DFT results

Q: What does r2SCAN meta-GGA give for WVC (P3m1, No. 156)?
A: The main component Vzz of the EFG tensor at V is -1.75 ×10²¹ V/m², the EFG asymmetry parameter η at the V site is 0.00, the size of the V NMR quadrupolar coupling CQ is 2.20 MHz, the highest pure quadrupole resonance frequency of vanadium is 0.472 MHz, the main component Vzz of the EFG tensor at W is -7.64 ×10²¹ V/m² and the EFG asymmetry parameter η at the W site is 0.00.

Task: estimate the r2SCAN meta-GGA result for MnNiTlSe3 (P21/m, No. 11).
Answer: main component Vzz of the EFG tensor at Mn 0.61 ×10²¹ V/m², EFG asymmetry parameter η at the Mn site 0.52, size of the Mn NMR quadrupolar coupling CQ 4.89 MHz and highest pure quadrupole resonance frequency of manganese 1.40 MHz

Task: estimate the r²SCAN+U+rVV10 result for CrInF3 (P-1, No. 2).
Answer: main component Vzz of the EFG tensor at In -15.8 ×10²¹ V/m², EFG asymmetry parameter η at the In site 0.09, size of the In NMR quadrupolar coupling CQ 296 MHz, highest pure quadrupole resonance frequency of indium 49.2 MHz, main component Vzz of the EFG tensor at Cr 1.83 ×10²¹ V/m² and EFG asymmetry parameter η at the Cr site 0.20

Q: What does r2SCAN meta-GGA give for TaHfCa2N4 (P2/m, No. 10)?
A: The main component Vzz of the EFG tensor at Hf is 5.85 ×10²¹ V/m², the EFG asymmetry parameter η at the Hf site is 0.29, the size of the Hf NMR quadrupolar coupling CQ is 477 MHz, the highest pure quadrupole resonance frequency of hafnium is 101 MHz, the main component Vzz of the EFG tensor at Ta is -6.74 ×10²¹ V/m² and the EFG asymmetry parameter η at the Ta site is 0.15.

Q: What does r2SCAN meta-GGA give for Ga3Lu5 (P63/mcm, No. 193)?
A: The main component Vzz of the EFG tensor at Ga is 8.84 ×10²¹ V/m², the EFG asymmetry parameter η at the Ga site is 0.20, the size of the Ga NMR quadrupolar coupling CQ is 36.6 MHz and the highest pure quadrupole resonance frequency of gallium is 18.4 MHz.

Task: estimate the r²SCAN+rVV10 result for Pt2PdBa6 (P-31m, No. 162).
Answer: main component Vzz of the EFG tensor at Ba 0.55 ×10²¹ V/m², EFG asymmetry parameter η at the Ba site 0.54, size of the Ba NMR quadrupolar coupling CQ 3.15 MHz, highest pure quadrupole resonance frequency of barium 1.65 MHz, main component Vzz of the EFG tensor at Pd -0.91 ×10²¹ V/m² and EFG asymmetry parameter η at the Pd site 0.00

Q: What does r2SCAN meta-GGA give for Pd3MgO6 (Cmmm, No. 65)?
A: The main component Vzz of the EFG tensor at Mg is 2.11 ×10²¹ V/m², the EFG asymmetry parameter η at the Mg site is 0.41, the size of the Mg NMR quadrupolar coupling CQ is 10.2 MHz and the highest pure quadrupole resonance frequency of magnesium is 2.95 MHz.

Task: estimate the r²SCAN+rVV10 result for CaHfSb (P4/nmm).
Answer: main component Vzz of the EFG tensor at Ca -1.72 ×10²¹ V/m², EFG asymmetry parameter η at the Ca site 0.00, size of the Ca NMR quadrupolar coupling CQ 1.70 MHz, highest pure quadrupole resonance frequency of calcium 0.364 MHz, main component Vzz of the EFG tensor at Hf 11.5 ×10²¹ V/m² and EFG asymmetry parameter η at the Hf site 0.00

Task: estimate the r2SCAN meta-GGA result for InZn3Hf4 (Pmmm, No. 47).
Answer: main component Vzz of the EFG tensor at In -8.61 ×10²¹ V/m², EFG asymmetry parameter η at the In site 0.40, size of the In NMR quadrupolar coupling CQ 161 MHz and highest pure quadrupole resonance frequency of indium 26.4 MHz

Q: What does r²SCAN+rVV10 give for Zr3TaS8 (R-3m)?
A: The main component Vzz of the EFG tensor at Zr is -2.70 ×10²¹ V/m², the EFG asymmetry parameter η at the Zr site is 0.61, the size of the Zr NMR quadrupolar coupling CQ is 11.5 MHz, the highest pure quadrupole resonance frequency of zirconium is 3.24 MHz, the main component Vzz of the EFG tensor at Ta is -9.73 ×10²¹ V/m² and the EFG asymmetry parameter η at the Ta site is 0.00.

Q: What does r²SCAN+U give for InMnCl2F (P4/mmm, No. 123)?
A: The main component Vzz of the EFG tensor at Mn is -7.00 ×10²¹ V/m², the EFG asymmetry parameter η at the Mn site is 0.00, the size of the Mn NMR quadrupolar coupling CQ is 55.9 MHz, the highest pure quadrupole resonance frequency of manganese is 16.8 MHz, the main component Vzz of the EFG tensor at In is -0.52 ×10²¹ V/m² and the EFG asymmetry parameter η at the In site is 0.00.

Task: estimate the r2SCAN meta-GGA result for Ni2HfGe (P63/mmc).
Answer: main component Vzz of the EFG tensor at Ni -1.90 ×10²¹ V/m², EFG asymmetry parameter η at the Ni site 0.00, size of the Ni NMR quadrupolar coupling CQ 7.45 MHz, highest pure quadrupole resonance frequency of nickel 3.73 MHz, main component Vzz of the EFG tensor at Hf -10.5 ×10²¹ V/m² and EFG asymmetry parameter η at the Hf site 0.00

Q: What does r2SCAN meta-GGA give for SnAgYS3 (Pnma, No. 62)?
A: The main component Vzz of the EFG tensor at Ag is -4.42 ×10²¹ V/m², the EFG asymmetry parameter η at the Ag site is 0.32, the main component Vzz of the EFG tensor at Y is 1.87 ×10²¹ V/m², the EFG asymmetry parameter η at the Y site is 0.33, the main component Vzz of the EFG tensor at Sn is -8.92 ×10²¹ V/m² and the EFG asymmetry parameter η at the Sn site is 0.03.

Task: estimate the r2SCAN meta-GGA result for CdNi4Lu (F-43m, No. 216).
Answer: main component Vzz of the EFG tensor at Lu 0.00 ×10²¹ V/m², main component Vzz of the EFG tensor at Ni -1.84 ×10²¹ V/m², EFG asymmetry parameter η at the Ni site 0.00, size of the Ni NMR quadrupolar coupling CQ 7.22 MHz, highest pure quadrupole resonance frequency of nickel 3.61 MHz and main component Vzz of the EFG tensor at Cd 0.00 ×10²¹ V/m²

Q: What does r2SCAN meta-GGA give for Ni6VTi (P-6m2, No. 187)?
A: The main component Vzz of the EFG tensor at Ti is -1.41 ×10²¹ V/m², the EFG asymmetry parameter η at the Ti site is 0.00, the size of the Ti NMR quadrupolar coupling CQ is 8.41 MHz, the highest pure quadrupole resonance frequency of titanium is 1.80 MHz, the main component Vzz of the EFG tensor at V is -3.15 ×10²¹ V/m² and the EFG asymmetry parameter η at the V site is 0.00.

Q: What does r²SCAN+rVV10 give for NaCs2BAs2 (C2/m, No. 12)?
A: The main component Vzz of the EFG tensor at Na is 0.66 ×10²¹ V/m², the EFG asymmetry parameter η at the Na site is 0.50, the size of the Na NMR quadrupolar coupling CQ is 1.67 MHz and the highest pure quadrupole resonance frequency of sodium is 0.871 MHz.

Q: What does r2SCAN meta-GGA give for TaEuBa2O6 (R-3, No. 148)?
A: The main component Vzz of the EFG tensor at Ba is 3.13 ×10²¹ V/m², the EFG asymmetry parameter η at the Ba site is 0.05, the size of the Ba NMR quadrupolar coupling CQ is 17.9 MHz, the highest pure quadrupole resonance frequency of barium is 8.94 MHz, the main component Vzz of the EFG tensor at Ta is 0.47 ×10²¹ V/m² and the EFG asymmetry parameter η at the Ta site is 0.08.

Task: estimate the r2SCAN meta-GGA result for K2B12F12·2H2O (P21/c).
Answer: main component Vzz of the EFG tensor at K -1.11 ×10²¹ V/m², EFG asymmetry parameter η at the K site 0.64, size of the K NMR quadrupolar coupling CQ 1.62 MHz, highest pure quadrupole resonance frequency of potassium 0.864 MHz, main component Vzz of the EFG tensor at O -15.1 ×10²¹ V/m² and EFG asymmetry parameter η at the O site 0.80

Q: What does r2SCAN meta-GGA give for VHfB3 (Cmcm, No. 63)?
A: The main component Vzz of the EFG tensor at Hf is 7.08 ×10²¹ V/m², the EFG asymmetry parameter η at the Hf site is 0.89, the size of the Hf NMR quadrupolar coupling CQ is 577 MHz, the highest pure quadrupole resonance frequency of hafnium is 113 MHz, the main component Vzz of the EFG tensor at V is -4.45 ×10²¹ V/m² and the EFG asymmetry parameter η at the V site is 0.69.

Q: What does r2SCAN meta-GGA give for LuGeO3Cl (C2/m, No. 12)?
A: The main component Vzz of the EFG tensor at Lu is -25.9 ×10²¹ V/m², the EFG asymmetry parameter η at the Lu site is 0.55, the size of the Lu NMR quadrupolar coupling CQ is 2184 MHz, the highest pure quadrupole resonance frequency of lutetium is 453 MHz, the main component Vzz of the EFG tensor at Ge is 8.20 ×10²¹ V/m² and the EFG asymmetry parameter η at the Ge site is 0.91.

Q: What does r2SCAN meta-GGA give for BaRhN (P42/mmc)?
A: The main component Vzz of the EFG tensor at Ba is -15.5 ×10²¹ V/m², the EFG asymmetry parameter η at the Ba site is 0.00, the size of the Ba NMR quadrupolar coupling CQ is 88.3 MHz, the highest pure quadrupole resonance frequency of barium is 44.1 MHz, the main component Vzz of the EFG tensor at Rh is -14.7 ×10²¹ V/m² and the EFG asymmetry parameter η at the Rh site is 0.24.

Q: What does r2SCAN meta-GGA give for Pd2Mg2La3Si4 (Immm, No. 71)?
A: The main component Vzz of the EFG tensor at Mg is -0.60 ×10²¹ V/m², the EFG asymmetry parameter η at the Mg site is 0.13, the size of the Mg NMR quadrupolar coupling CQ is 2.90 MHz, the highest pure quadrupole resonance frequency of magnesium is 0.868 MHz, the main component Vzz of the EFG tensor at Pd is 15.3 ×10²¹ V/m² and the EFG asymmetry parameter η at the Pd site is 0.02.

Q: What does r2SCAN meta-GGA give for WMg3O6 (Pa-3, No. 205)?
A: The main component Vzz of the EFG tensor at Mg is 3.07 ×10²¹ V/m², the EFG asymmetry parameter η at the Mg site is 0.48, the size of the Mg NMR quadrupolar coupling CQ is 14.8 MHz, the highest pure quadrupole resonance frequency of magnesium is 4.26 MHz, the main component Vzz of the EFG tensor at W is 10.4 ×10²¹ V/m² and the EFG asymmetry parameter η at the W site is 0.00.

Q: What does r2SCAN meta-GGA give for AlGa2Ag (P3m1, No. 156)?
A: The main component Vzz of the EFG tensor at Ag is 0.88 ×10²¹ V/m², the EFG asymmetry parameter η at the Ag site is 0.00 and the main component Vzz of the EFG tensor at Al is 0.00 ×10²¹ V/m².

Q: What does r2SCAN meta-GGA give for CaRhIrAs2 (I-4m2)?
A: The main component Vzz of the EFG tensor at As is -1.74 ×10²¹ V/m², the EFG asymmetry parameter η at the As site is 0.60, the size of the As NMR quadrupolar coupling CQ is 13.1 MHz and the highest pure quadrupole resonance frequency of arsenic is 6.91 MHz.

Task: estimate the r2SCAN meta-GGA result for Sc2SbSe (R-3m, No. 166).
Answer: main component Vzz of the EFG tensor at Sc 0.07 ×10²¹ V/m², EFG asymmetry parameter η at the Sc site 0.00, size of the Sc NMR quadrupolar coupling CQ 0.353 MHz, highest pure quadrupole resonance frequency of scandium 0.076 MHz, main component Vzz of the EFG tensor at Sb -0.50 ×10²¹ V/m² and EFG asymmetry parameter η at the Sb site 0.00

Q: What does r²SCAN+rVV10 give for In3SbSe6 (P21/m, No. 11)?
A: The main component Vzz of the EFG tensor at Sb is -10.3 ×10²¹ V/m², the EFG asymmetry parameter η at the Sb site is 0.18, the size of the Sb NMR quadrupolar coupling CQ is 135 MHz and the highest pure quadrupole resonance frequency of antimony is 40.1 MHz.

Task: estimate the r2SCAN meta-GGA result for ScAuSrSe3 (Cmcm, No. 63).
Answer: main component Vzz of the EFG tensor at Sr 2.10 ×10²¹ V/m², EFG asymmetry parameter η at the Sr site 0.43, size of the Sr NMR quadrupolar coupling CQ 15.5 MHz, highest pure quadrupole resonance frequency of strontium 2.54 MHz, main component Vzz of the EFG tensor at Sc 2.02 ×10²¹ V/m² and EFG asymmetry parameter η at the Sc site 0.21

Task: estimate the r2SCAN meta-GGA result for AuIn2S (R-3m).
Answer: main component Vzz of the EFG tensor at In -1.89 ×10²¹ V/m², EFG asymmetry parameter η at the In site 0.00, size of the In NMR quadrupolar coupling CQ 35.3 MHz, highest pure quadrupole resonance frequency of indium 5.88 MHz, main component Vzz of the EFG tensor at S 0.90 ×10²¹ V/m² and EFG asymmetry parameter η at the S site 0.00

Task: estimate the r2SCAN meta-GGA result for GaV5Si2 (I4/mcm, No. 140).
Answer: main component Vzz of the EFG tensor at Si 2.67 ×10²¹ V/m², EFG asymmetry parameter η at the Si site 0.42, main component Vzz of the EFG tensor at Ga 0.67 ×10²¹ V/m², EFG asymmetry parameter η at the Ga site 0.00, size of the Ga NMR quadrupolar coupling CQ 2.75 MHz and highest pure quadrupole resonance frequency of gallium 1.38 MHz

Task: estimate the r2SCAN meta-GGA result for ZnCu2PdTi (P21/m, No. 11).
Answer: main component Vzz of the EFG tensor at Ti 2.32 ×10²¹ V/m², EFG asymmetry parameter η at the Ti site 0.68, size of the Ti NMR quadrupolar coupling CQ 13.9 MHz, highest pure quadrupole resonance frequency of titanium 2.83 MHz, main component Vzz of the EFG tensor at Pd -4.68 ×10²¹ V/m² and EFG asymmetry parameter η at the Pd site 0.39

Q: What does r2SCAN meta-GGA give for ScAgGa2 (Pnma)?
A: The main component Vzz of the EFG tensor at Sc is 0.73 ×10²¹ V/m², the EFG asymmetry parameter η at the Sc site is 0.01, the size of the Sc NMR quadrupolar coupling CQ is 3.88 MHz, the highest pure quadrupole resonance frequency of scandium is 0.831 MHz, the main component Vzz of the EFG tensor at Ag is -0.71 ×10²¹ V/m² and the EFG asymmetry parameter η at the Ag site is 0.95.